Relaxed structures from a DFT study of interstitial H near the interface of HfO2/SiO2 on Si(110)

They can include metastable forms and reference structures, such as a clean host or a free molecule. Learned potentials proposed many of the starting structures, and made any amorphous part.

A periodic cell (H5Hf34O130Si122, charge +1), relaxed in HSE06:
291
Lattice="10.8885 0 0 0 11.549 0 -0.6497 0.8591 35.8661" pbc="T T T"
Si 2.389 5.851 0.164
Si 2.544 9.859 0.235
Si 8.016 5.998 0.281
Si 1.172 7.909 0.313
Si 6.707 7.971 0.255
Si 7.892 10.037 0.33
Si 6.761 3.961 0.356
Si 6.493 0.382 0.521
Si 8.102 2.046 0.516
Si 2.579 2.136 0.462
Si 1.1 3.94 0.533
Si 1.233 0.219 0.555
Si 3.916 5.958 2.071
Si 5.295 7.899 2.17
Si 3.884 9.795 2.213
Si 5.345 4.067 2.272
Si 9.338 5.985 2.269
Si 10.721 7.919 2.277
Si 9.326 9.854 2.257
Si 5.171 0.204 2.397
Si 10.767 0.169 2.448
Si 9.439 2.096 2.416
Si 3.924 2.176 2.373
Si 10.689 4.057 2.44
Si 2.589 5.989 4.101
Si 6.602 7.882 4.144
Si 6.635 0.184 4.231
Si 7.981 2.118 4.248
Si 6.671 4.08 4.207
Si 8.012 6.001 4.198
Si 1.182 7.888 4.2
Si 2.565 9.785 4.185
Si 7.97 9.795 4.182
Si 1.254 0.176 4.298
Si 2.526 2.164 4.257
Si 1.202 4.097 4.295
Si 5.287 0.193 6.146
Si 10.65 0.163 6.088
Si 3.986 2.158 6.091
Si 5.314 4.097 6.117
Si 3.908 5.989 6.079
Si 9.35 5.982 6.134
Si 5.281 7.893 6.088
Si 10.735 7.883 6.138
Si 3.933 9.814 6.105
Si 9.313 9.77 6.119
Si 9.35 2.134 6.178
Si 10.72 4.065 6.202
Si 7.989 5.988 8.042
Si 6.597 7.885 8.027
Si 0.983 11.405 8.022
Si 6.631 0.202 8.063
H 1.825 1.201 8.072
Si 7.99 2.132 8.103
Si 2.8 2.453 8.076
Si 1.177 4.126 8.141
Si 6.638 4.06 8.061
Si 2.595 5.991 8.065
Si 1.204 7.887 8.061
Si 2.62 9.755 8.065
Si 7.962 9.8 8.061
Si 9.407 5.992 9.908
Si 10.626 11.698 9.933
Si 9.387 2.13 10.009
Si 5.338 4.065 10.023
Si 3.91 5.944 10.042
Si -0.143 7.91 9.98
Si 5.245 7.891 9.954
Si 9.304 9.776 9.996
Si 5.273 11.75 9.973
Si 3.944 2.165 10.086
Si -0.165 4.071 10.088
Si 3.905 9.831 10.052
Si 6.87 4.031 11.822
Si 8.094 6.005 11.807
Si 6.687 7.868 11.787
Si 1.126 11.728 11.761
Si 2.351 2.178 11.853
Si 1.236 7.867 11.885
Si 6.661 11.768 11.856
Si 8.104 2.054 11.984
Si 2.541 5.944 11.994
Si 2.515 9.839 11.983
Si 8.007 9.811 11.962
Si 1.019 4.08 12.141
Si 5.364 4.103 13.528
Si 5.144 0.437 13.605
Si 3.829 2.344 13.594
Si 5.376 8.003 13.689
Si -0.138 11.717 13.707
Si 4.066 6.007 13.808
Si 9.277 6.001 13.812
Si -0.08 7.782 13.796
Si 9.487 9.688 13.85
Si 4.098 9.921 13.755
Si 9.213 1.898 14.12
Si 10.427 3.993 14.16
O 1.229 11.873 14.66
H 5.875 0.703 14.844
H 8.276 6.213 14.893
O 6.366 8.339 14.946
O 3.28 2.786 15.109
O 5.62 3.951 15.188
O 0.836 7.793 15.184
O 3.5 5.47 15.284
O 8.748 9.334 15.279
O 8.236 1.477 15.393
O 3.862 9.699 15.373
O 0.234 4.227 15.652
Si 4.099 4.027 15.846
Si 7.269 9.235 15.94
O 6.846 10.798 16.089
Si 1.253 11.535 16.233
O 0.436 10.146 16.341
Si 7.617 0.583 16.633
Si 0.919 8.62 16.566
Si 3.441 9.907 16.901
O 2.698 11.348 16.909
O 0.504 1.14 17.008
Si -0.146 4.496 17.196
O 2.412 8.678 17.18
O 9.384 5.373 17.343
O 7.175 8.499 17.349
O 4.04 3.909 17.425
O 6.538 1.417 17.524
O 8.793 11.643 17.627
O -0.061 8.039 17.674
O 10.413 3.154 18.02
O 1.04 5.258 17.984
O 4.518 9.923 18.1
Si 0.478 1.923 18.399
O 7.046 5.895 18.631
Si 8.633 5.755 18.702
O 1.932 2.31 19.002
Si 6.519 1.807 19.11
O 8.982 7.33 19.147
Hf 6.853 7.939 19.19
Si 10.477 8.005 19.232
O 7.305 3.174 19.334
Hf 3.653 3.717 19.354
Hf 9.12 11.133 19.494
O -0.107 1.008 19.632
Si 1.241 5.543 19.59
O 5.013 2.059 19.747
O 4.776 7.915 19.666
Si 4.231 9.49 19.662
O 2.825 5.566 19.813
O 7.723 9.627 19.877
O 7.27 0.618 19.963
O 0.588 6.988 19.973
O 10.378 9.443 19.961
O 8.989 4.989 20.08
O 2.742 9.812 20.135
O 0.565 4.374 20.465
O 5.016 4.791 20.501
Hf 6.992 4.555 20.723
O 5.249 10.132 20.731
O 6.704 6.728 21.006
Hf 1.614 1.455 21.07
O 3.001 2.946 21.124
Hf 4.493 6.651 21.427
O 9.039 11.291 21.527
Hf 6.922 10.771 21.608
O 3.176 12.033 21.801
Hf 10.094 4.663 21.923
Hf 4.592 2.105 21.983
O 3.095 7.973 22.024
O 0.724 11.2 21.985
O 6.391 3.066 22.058
O 9.548 7.456 22.096
Hf 2.489 9.999 22.149
Hf 9.998 9.439 22.235
O 8.076 5.035 22.513
O 7.796 9.215 22.594
O 5.659 12.011 22.628
O 9.446 2.887 22.702
O 1.013 2.16 22.814
O 3.401 5.582 22.789
Hf 7.741 7.127 22.811
O 0.952 8.785 22.945
O 0.519 5.553 22.981
O 5.611 7.396 23.1
Hf 10.138 0.885 23.239
Hf 1.782 6.978 23.452
O 3.759 2.897 23.715
Hf 7.574 2.904 23.753
O 3.786 10.018 23.764
O 8.229 0.977 23.874
O 9.796 10.498 23.892
O 5.98 4.682 24.452
Hf 4.016 4.845 24.53
Hf 4.883 8.489 24.622
O 6.283 10.122 24.629
Hf 4.966 11.675 24.577
Hf 1.911 2.302 24.731
O 6.053 1.867 24.807
O 8.335 6.715 24.75
O 3.337 7.107 24.83
O 0.198 1.16 25.006
O 3.13 0.782 25.251
O 2.093 4.281 25.264
O 0.692 6.803 25.358
Hf 8.276 10.532 25.412
O 7.95 3.515 25.649
Hf 7.149 5.441 26.014
O 5.865 7.082 25.998
O 9.685 9.194 25.99
Hf 9.8 7.321 26.116
O 8.901 12.019 26.467
O 4.505 9.225 26.591
O 5.242 11.801 26.634
Hf 6.447 2.341 26.748
O 3.898 5.411 26.653
Hf 1.757 5.679 26.802
O 1.604 2.055 26.88
Hf -0.095 12.075 27.046
O 7.361 9.863 27.085
O 4.414 2.56 27.211
O 8.586 6.132 27.326
Hf 3.249 0.803 27.406
O 6.236 4.27 27.412
O 1.736 10.837 27.37
Hf 4.458 7.336 27.46
O 0.147 4.68 27.572
O 2.446 7.543 27.604
Hf 5.708 10.208 27.913
O -0.125 7.42 27.982
Hf 1.122 9.042 28.266
Hf 4.401 4.189 28.422
O 6.838 1.606 28.509
O -0.418 1.762 28.48
O 2.462 4.56 28.472
O -0.489 10.46 28.485
Hf 1.041 3.053 28.691
O 5.333 8.507 28.938
Hf 9.772 5.679 28.977
O 4.906 6.065 29.032
O 4.284 11.436 29.012
O 2.634 1.838 29.262
O 8.258 4.629 29.735
O 8.067 11.294 29.7
Si 9.537 10.652 29.851
Si 7.32 1.153 29.97
O 0.194 4.338 30.135
O 1.754 8.966 30.072
O 4.684 3.297 30.323
O 9.265 9.187 30.374
Hf 4.106 1.141 30.579
O 8.335 2.199 30.636
O 9.733 6.745 30.649
Hf 5.363 7.233 30.631
O 6.03 0.91 30.902
O -0.436 11.496 30.876
O 7.226 7.583 31.021
Si 8.173 3.749 31.073
Si 8.789 7.911 31.206
O 3.995 8.397 31.393
Si 2.403 8.496 31.49
O 0.436 2.324 31.666
Si 0.051 3.903 31.704
Si 5.198 4.055 31.712
O 4.843 5.602 31.707
O 6.792 3.906 31.887
O 1.793 7.056 31.914
Si -0.207 0.904 32.135
O 9.391 4.086 32.114
O 3.296 11.791 32.129
O 1.099 4.67 32.666
O 1.996 9.523 32.659
O 4.43 3.125 32.825
O 8.979 8.315 32.765
O 9.291 1.106 32.935
Si 2.287 11.034 33.131
O 0.867 11.796 33.134
Si 1.293 6.204 33.173
O -0.164 6.633 33.699
Si 9.578 7.675 34.089
Si 4.355 3.073 34.444
Si 8.955 1.148 34.499
O 2.28 6.408 34.472
O 2.755 10.932 34.699
O 8.139 2.489 34.926
O 2.815 3.079 34.937
O 8.427 6.876 34.899
H 5.154 8.801 34.933
O 8.161 11.333 34.895
O 5.031 1.706 35.011
O 5.112 4.417 34.967
O 10.238 8.833 35.014
O -0.533 1.245 35.259
H -0.507 4.616 35.276

A periodic cell (H5Hf34O130Si122, net moment 1 μB), relaxed in HSE06:
291
Lattice="10.8885 0 0 0 11.549 0 -0.6497 0.8591 35.8661" pbc="T T T"
Si 2.391 5.849 0.179
Si 2.546 9.859 0.249
Si 8.02 5.998 0.294
Si 1.176 7.908 0.322
Si 6.709 7.971 0.268
Si 7.899 10.037 0.342
Si 6.763 3.959 0.363
Si 6.497 0.381 0.529
Si 8.106 2.046 0.527
Si 2.585 2.135 0.476
Si 1.103 3.937 0.545
Si 1.234 0.221 0.566
Si 3.917 5.954 2.08
Si 5.289 7.895 2.178
Si 3.885 9.796 2.224
Si 5.35 4.065 2.278
Si 9.349 5.987 2.274
Si 10.725 7.923 2.283
Si 9.325 9.853 2.268
Si 5.174 0.204 2.404
Si 9.44 2.096 2.427
Si 3.926 2.176 2.387
Si 10.768 0.168 2.458
Si 10.694 4.055 2.452
Si 2.591 5.987 4.113
Si 6.594 7.875 4.15
Si 6.636 0.182 4.239
Si 6.686 4.089 4.209
Si 8.023 6.007 4.201
Si 1.185 7.887 4.209
Si 2.564 9.788 4.197
Si 7.959 9.785 4.187
Si 1.249 0.179 4.311
Si 7.981 2.118 4.257
Si 2.534 2.158 4.276
Si 1.206 4.091 4.31
Si 5.281 0.199 6.149
Si 4 2.177 6.105
Si 5.322 4.098 6.112
Si 3.91 5.982 6.091
Si 9.361 5.981 6.137
Si 5.273 7.892 6.093
Si 10.736 7.885 6.146
Si 3.932 9.818 6.118
Si 9.311 9.766 6.113
Si 10.64 11.691 6.097
Si 9.357 2.124 6.18
Si 10.72 4.056 6.217
Si 7.992 5.985 8.044
Si 6.6 7.885 8.029
Si 0.969 11.398 8.015
Si 6.633 0.201 8.063
H 1.877 1.178 8.05
Si 7.994 2.131 8.104
Si 2.847 2.503 8.081
Si 1.192 4.115 8.144
Si 6.64 4.058 8.063
Si 2.579 5.977 8.066
Si 1.221 7.891 8.06
Si 2.598 9.76 8.063
Si 7.966 9.799 8.062
Si 9.416 5.993 9.909
Si 10.626 11.685 9.919
Si 9.395 2.12 10.009
Si 5.348 4.063 10.033
Si 3.911 5.934 10.033
Si -0.14 7.914 9.971
Si 5.237 7.888 9.953
Si 3.905 9.835 10.035
Si 9.305 9.778 10.003
Si 5.269 11.756 9.97
Si 3.958 2.181 10.078
Si -0.165 4.065 10.079
Si 1.127 11.734 11.747
Si 2.365 2.177 11.846
Si 6.885 4.04 11.828
Si 8.104 6.013 11.809
Si 6.676 7.862 11.789
Si 6.664 11.767 11.848
Si 1.24 7.867 11.875
Si 8.106 2.054 11.979
Si 2.546 5.943 11.987
Si 2.515 9.844 11.967
Si 7.995 9.803 11.955
Si 1.028 4.075 12.13
Si 5.377 4.105 13.532
Si 5.149 0.435 13.597
Si 3.837 2.345 13.592
Si 5.365 8.001 13.687
Si 4.091 9.924 13.741
Si -0.135 11.708 13.694
Si 4.064 6.002 13.805
Si 9.292 6.004 13.809
Si -0.074 7.788 13.785
Si 9.477 9.684 13.832
Si 9.221 1.894 14.106
Si 10.438 3.99 14.146
O 1.226 11.847 14.667
H 5.875 0.687 14.842
H 8.298 6.213 14.897
O 6.346 8.34 14.959
O 3.29 2.778 15.119
O 5.627 3.956 15.2
O 0.838 7.816 15.184
O 3.497 5.466 15.289
O 8.745 9.335 15.275
O 8.246 1.476 15.395
O 3.845 9.716 15.367
O 0.237 4.222 15.655
Si 4.102 4.026 15.841
Si 7.268 9.233 15.93
O 6.847 10.795 16.108
Si 1.245 11.534 16.239
O 0.42 10.153 16.39
Si 7.62 0.587 16.623
Si 0.917 8.626 16.568
Si 3.436 9.913 16.894
O 2.687 11.351 16.929
O 0.504 1.153 17.005
Si -0.143 4.494 17.191
O 2.411 8.682 17.186
O 9.389 5.375 17.35
O 7.182 8.498 17.349
O 4.041 3.912 17.428
O 6.541 1.421 17.524
O 8.79 11.653 17.635
O -0.054 8.022 17.679
O 10.412 3.161 18.033
O 1.042 5.251 17.991
O 4.516 9.923 18.096
Si 0.476 1.927 18.396
O 7.048 5.89 18.64
Si 8.636 5.754 18.705
O 1.931 2.313 19.006
Si 6.521 1.806 19.106
O 8.981 7.329 19.154
Hf 6.854 7.941 19.177
Si 10.479 8.001 19.231
O 7.307 3.172 19.341
Hf 3.651 3.716 19.344
Hf 9.123 11.134 19.489
O -0.104 1.009 19.634
Si 1.24 5.54 19.594
O 5.014 2.06 19.748
O 4.775 7.914 19.665
Si 4.228 9.489 19.653
O 2.825 5.568 19.822
O 7.721 9.626 19.88
O 7.269 0.618 19.965
O 0.583 6.982 19.983
O 10.377 9.439 19.963
O 8.99 4.99 20.087
O 2.74 9.807 20.134
O 0.567 4.372 20.475
O 5.014 4.788 20.501
Hf 6.991 4.557 20.722
O 5.242 10.133 20.728
O 6.698 6.727 21.011
Hf 1.613 1.459 21.066
O 3 2.946 21.126
Hf 4.489 6.648 21.418
O 9.038 11.291 21.527
Hf 6.918 10.768 21.598
O 3.174 12.032 21.797
Hf 10.092 4.664 21.924
Hf 4.591 2.103 21.976
O 3.091 7.971 22.025
O 0.723 11.201 21.985
O 6.388 3.066 22.061
O 9.543 7.455 22.101
Hf 2.486 9.999 22.143
Hf 9.993 9.438 22.232
O 8.072 5.034 22.517
O 7.792 9.216 22.596
O 5.658 12.009 22.626
O 9.444 2.887 22.703
O 1.011 2.159 22.816
O 3.398 5.582 22.79
Hf 7.733 7.127 22.81
O 0.948 8.784 22.942
O 0.515 5.555 22.986
O 5.605 7.397 23.102
Hf 10.136 0.883 23.235
Hf 1.78 6.979 23.45
O 3.756 2.895 23.716
Hf 7.573 2.904 23.752
O 3.782 10.018 23.762
O 8.229 0.978 23.877
O 9.795 10.498 23.892
O 5.974 4.681 24.454
Hf 4.01 4.841 24.528
Hf 4.876 8.489 24.621
O 6.277 10.122 24.631
Hf 4.962 11.675 24.574
Hf 1.908 2.299 24.731
O 6.051 1.866 24.805
O 8.329 6.713 24.751
O 3.331 7.11 24.832
O 0.195 1.157 25.005
O 3.126 0.779 25.252
O 2.088 4.278 25.264
O 0.688 6.802 25.359
Hf 8.272 10.532 25.407
O 7.945 3.516 25.649
Hf 7.142 5.442 26.014
O 5.86 7.083 26
O 9.675 9.189 25.986
Hf 9.795 7.318 26.115
O 8.899 12.016 26.465
O 4.499 9.226 26.593
O 5.238 11.802 26.634
Hf 6.439 2.343 26.747
O 3.893 5.411 26.652
Hf 1.753 5.676 26.802
O 1.6 2.054 26.881
Hf -0.098 12.074 27.046
O 7.356 9.865 27.081
O 4.407 2.562 27.21
O 8.581 6.13 27.326
Hf 3.245 0.802 27.409
O 6.23 4.271 27.412
O 1.732 10.836 27.372
Hf 4.453 7.336 27.46
O 0.144 4.68 27.572
O 2.44 7.541 27.606
Hf 5.704 10.208 27.914
O -0.132 7.421 27.981
Hf 1.115 9.04 28.27
Hf 4.397 4.188 28.427
O 6.834 1.61 28.507
O -0.425 1.764 28.476
O 2.458 4.557 28.472
O -0.494 10.461 28.484
Hf 1.036 3.051 28.698
O 5.333 8.505 28.936
Hf 9.766 5.678 28.981
O 4.9 6.066 29.031
O 4.28 11.437 29.012
O 2.628 1.835 29.263
O 8.253 4.625 29.732
O 8.057 11.292 29.689
Si 9.527 10.651 29.85
Si 7.314 1.153 29.967
O 0.189 4.342 30.134
O 1.744 8.96 30.073
O 4.677 3.296 30.324
O 9.253 9.185 30.366
Hf 4.101 1.141 30.586
O 8.33 2.197 30.631
O 9.723 6.747 30.645
Hf 5.357 7.229 30.636
O 6.025 0.907 30.898
O -0.451 11.499 30.873
O 7.22 7.583 31.023
Si 8.169 3.746 31.073
Si 8.783 7.913 31.212
O 3.987 8.396 31.384
Si 2.395 8.491 31.495
O 0.427 2.322 31.65
Si 0.048 3.903 31.705
Si 5.191 4.05 31.72
O 4.839 5.598 31.705
O 6.787 3.903 31.882
O 1.789 7.05 31.914
Si -0.216 0.904 32.136
O 9.387 4.086 32.109
O 3.295 11.782 32.126
O 1.099 4.667 32.66
O 1.993 9.521 32.658
O 4.426 3.117 32.827
O 8.979 8.321 32.764
O 9.288 1.111 32.938
Si 2.284 11.032 33.138
O 0.868 11.796 33.117
Si 1.285 6.201 33.18
O -0.182 6.623 33.676
Si 9.576 7.675 34.093
Si 8.961 1.149 34.511
Si 4.36 3.069 34.455
O 2.269 6.411 34.472
O 2.75 10.935 34.7
O 8.149 2.49 34.934
O 2.82 3.077 34.943
O 8.419 6.883 34.895
H 5.167 8.8 34.937
O 8.169 11.333 34.9
O 5.04 1.701 35.008
O 5.124 4.415 34.958
O -0.634 8.828 35.004
O -0.514 1.243 35.245
H -0.496 4.617 35.279

A periodic cell (H5Hf34O130Si122, net moment 1 μB), relaxed in HSE06:
291
Lattice="10.8885 0 0 0 11.549 0 -0.6497 0.8591 35.8661" pbc="T T T"
Si 2.409 5.856 0.189
Si 8.032 6 0.302
Si 1.185 7.911 0.332
Si 6.726 7.977 0.276
Si 2.557 9.863 0.256
Si 6.776 3.964 0.369
Si 7.915 10.042 0.354
Si 6.511 0.385 0.536
Si 2.603 2.139 0.484
Si 8.118 2.05 0.536
Si 1.247 0.228 0.568
Si 1.123 3.942 0.557
Si 3.939 5.965 2.093
Si 5.319 7.909 2.194
Si 3.901 9.8 2.229
Si 5.366 4.069 2.287
Si 9.352 5.982 2.289
Si 10.731 7.921 2.295
Si 9.338 9.857 2.284
Si 5.194 0.207 2.414
Si 9.449 2.099 2.437
Si 3.946 2.181 2.39
Si 10.778 0.171 2.454
Si 10.706 4.056 2.46
Si 2.596 5.989 4.116
Si 6.676 4.073 4.236
Si 8.021 5.998 4.218
Si 1.2 7.896 4.215
Si 6.632 7.894 4.169
Si 2.58 9.797 4.2
Si 8.009 9.81 4.23
Si 1.257 0.186 4.304
Si 6.654 0.186 4.254
Si 8 2.118 4.279
Si 2.552 2.157 4.273
Si 1.218 4.089 4.317
Si 5.289 4.07 6.13
Si 3.914 5.979 6.093
Si 9.368 5.99 6.147
Si 5.286 7.885 6.094
Si 3.954 9.811 6.123
Si 5.296 0.199 6.161
Si 10.75 0.194 6.172
Si 3.951 2.138 6.154
Si 9.383 2.127 6.2
Si 10.729 4.069 6.225
Si 10.748 7.896 6.154
Si 9.375 9.815 6.166
Si 1.294 0.194 8.012
Si 7.984 5.985 8.04
Si 6.607 7.889 8.026
Si 6.65 0.205 8.081
Si 2.599 2.146 8.073
Si 8.005 2.145 8.125
Si 1.213 4.051 8.144
Si 6.633 4.056 8.055
Si 2.58 5.965 8.066
Si 1.234 7.904 8.064
Si 2.612 9.809 8.063
Si 7.981 9.797 8.083
H 9.59 0.217 8.433
Si 10.59 11.731 9.727
Si 9.404 5.996 9.904
Si 5.247 7.88 9.949
Si 3.901 2.141 10.024
Si 5.307 4.033 10
Si 3.913 5.931 10.031
Si -0.13 7.897 9.974
Si 3.918 9.822 10.031
Si 9.331 9.757 10.012
Si 5.268 11.752 9.979
Si 9.385 2.182 10.052
Si -0.153 4.093 10.081
Si 1.076 11.735 11.697
Si 2.345 2.164 11.825
Si 6.841 4.028 11.802
Si 8.083 5.995 11.798
Si 6.688 7.865 11.781
Si 1.242 7.86 11.877
Si 2.492 9.852 11.939
Si 6.661 11.767 11.856
Si 8.085 2.065 11.998
Si 2.55 5.941 11.989
Si 8.008 9.81 11.957
Si 1.032 4.079 12.13
Si 5.35 4.096 13.517
Si 5.133 0.432 13.598
Si 3.811 2.335 13.58
Si 5.362 8.005 13.672
Si 4.069 9.923 13.721
Si -0.165 11.71 13.67
Si 4.061 6.004 13.804
Si 9.275 5.99 13.798
Si -0.086 7.777 13.778
Si 9.474 9.678 13.837
Si 9.207 1.903 14.109
Si 10.438 3.989 14.142
O 1.205 11.865 14.631
H 5.833 0.676 14.861
H 8.286 6.203 14.892
O 6.335 8.356 14.946
O 3.266 2.777 15.106
O 5.611 3.937 15.183
O 0.819 7.792 15.182
O 3.495 5.467 15.288
O 8.74 9.327 15.277
O 3.829 9.691 15.346
O 8.238 1.483 15.4
O 0.235 4.224 15.65
Si 4.089 4.018 15.831
Si 7.26 9.235 15.926
O 6.847 10.797 16.105
Si 1.239 11.537 16.202
O 0.419 10.152 16.342
Si 7.616 0.589 16.625
Si 0.904 8.625 16.552
Si 3.423 9.908 16.873
O 2.684 11.351 16.884
O 0.504 1.145 16.992
Si -0.144 4.493 17.186
O 2.394 8.683 17.177
O 9.388 5.372 17.349
O 7.167 8.495 17.342
O 4.032 3.902 17.419
O 6.535 1.419 17.524
O 8.788 11.654 17.633
O -0.071 8.043 17.672
O 10.416 3.156 18.025
O 1.041 5.254 17.985
O 4.499 9.923 18.08
Si 0.479 1.919 18.384
O 7.046 5.89 18.636
Si 8.634 5.754 18.702
O 1.932 2.307 18.998
Si 6.517 1.808 19.105
O 8.977 7.329 19.151
Hf 6.85 7.941 19.174
Si 10.473 8.006 19.226
O 7.304 3.173 19.337
Hf 3.648 3.715 19.338
Hf 9.121 11.136 19.487
O -0.103 1.005 19.624
Si 1.238 5.544 19.587
Si 4.221 9.493 19.64
O 5.011 2.061 19.745
O 4.771 7.919 19.659
O 2.823 5.569 19.815
O 7.718 9.627 19.871
O 7.268 0.621 19.964
O 0.582 6.988 19.971
O 10.373 9.441 19.964
O 8.986 4.991 20.084
O 2.735 9.809 20.129
O 0.564 4.377 20.47
O 5.011 4.788 20.495
Hf 6.987 4.557 20.72
O 5.239 10.142 20.709
O 6.693 6.727 21.007
Hf 1.61 1.458 21.062
O 2.997 2.947 21.12
Hf 4.485 6.649 21.412
O 9.034 11.293 21.525
Hf 6.913 10.768 21.59
O 3.171 12.032 21.793
Hf 10.09 4.667 21.921
Hf 4.588 2.104 21.973
O 3.088 7.971 22.02
O 0.719 11.201 21.982
O 6.385 3.067 22.058
O 9.54 7.454 22.098
Hf 2.484 9.999 22.14
Hf 9.99 9.438 22.229
O 8.069 5.035 22.514
O 7.787 9.215 22.586
O 5.656 12.008 22.622
O 9.444 2.889 22.698
O 1.01 2.158 22.813
O 3.397 5.583 22.786
Hf 7.73 7.128 22.808
O 0.945 8.785 22.94
O 0.515 5.556 22.983
O 5.602 7.399 23.098
Hf 10.135 0.884 23.234
Hf 1.779 6.98 23.447
O 3.754 2.896 23.711
Hf 7.571 2.907 23.749
O 3.782 10.019 23.758
O 8.23 0.983 23.879
O 9.79 10.498 23.888
O 5.974 4.684 24.452
Hf 4.01 4.843 24.525
Hf 4.876 8.49 24.619
O 6.278 10.123 24.629
Hf 4.964 11.676 24.572
Hf 1.908 2.299 24.729
O 8.329 6.716 24.749
O 6.05 1.869 24.803
O 3.331 7.109 24.829
O 0.196 1.156 25.004
O 3.127 0.781 25.251
O 2.089 4.279 25.262
O 0.689 6.802 25.358
Hf 8.273 10.534 25.409
O 7.945 3.518 25.646
Hf 7.144 5.444 26.013
O 5.86 7.085 25.997
O 9.678 9.192 25.985
Hf 9.796 7.32 26.114
O 8.901 12.017 26.467
O 4.499 9.226 26.591
O 5.241 11.803 26.632
Hf 6.44 2.344 26.745
O 3.894 5.412 26.651
Hf 1.755 5.677 26.8
O 1.601 2.054 26.88
Hf -0.095 12.075 27.046
O 7.357 9.864 27.081
O 4.409 2.563 27.21
O 8.583 6.131 27.325
Hf 3.248 0.804 27.408
O 6.231 4.272 27.411
O 1.734 10.837 27.373
Hf 4.454 7.336 27.459
O 0.146 4.681 27.573
O 2.441 7.541 27.605
Hf 5.705 10.208 27.912
O -0.131 7.424 27.98
Hf 1.118 9.041 28.272
Hf 4.4 4.188 28.428
O 6.838 1.615 28.506
O -0.422 1.765 28.476
O 2.461 4.557 28.47
O -0.492 10.46 28.485
Hf 1.038 3.052 28.699
O 5.336 8.505 28.934
Hf 9.77 5.68 28.982
O 4.903 6.066 29.03
O 4.283 11.438 29.01
O 2.632 1.836 29.262
O 8.258 4.626 29.732
O 8.06 11.294 29.686
Si 9.53 10.654 29.851
Si 7.318 1.155 29.965
O 0.195 4.345 30.135
O 1.748 8.958 30.075
O 4.679 3.298 30.327
O 9.258 9.19 30.376
Hf 4.104 1.141 30.586
O 8.335 2.198 30.632
O 9.727 6.751 30.645
Hf 5.363 7.23 30.635
O 6.028 0.909 30.896
O -0.449 11.506 30.871
O 7.225 7.587 31.025
Si 8.175 3.747 31.074
Si 8.788 7.915 31.217
O 3.994 8.397 31.382
Si 2.402 8.49 31.496
O 0.433 2.325 31.652
Si 0.055 3.906 31.707
Si 5.197 4.052 31.722
O 4.846 5.6 31.705
O 6.793 3.905 31.882
O 1.8 7.049 31.919
Si -0.212 0.907 32.137
O 9.393 4.088 32.11
O 3.301 11.783 32.127
O 1.106 4.668 32.663
O 2.002 9.521 32.659
O 4.437 3.121 32.834
O 8.984 8.318 32.771
O 9.293 1.112 32.942
Si 2.29 11.032 33.139
O 0.873 11.793 33.114
Si 1.295 6.202 33.186
O -0.172 6.625 33.679
Si 9.587 7.676 34.1
Si 8.98 1.156 34.518
Si 4.371 3.073 34.462
O 2.278 6.414 34.479
O 2.754 10.936 34.702
O 8.165 2.495 34.944
O 2.831 3.08 34.947
O 8.435 6.884 34.907
H 5.178 8.806 34.95
O 8.198 11.338 34.921
O 5.052 1.705 35.016
O 5.134 4.419 34.967
O -0.62 8.829 35.009
O -0.486 1.262 35.235
H -0.471 4.627 35.286
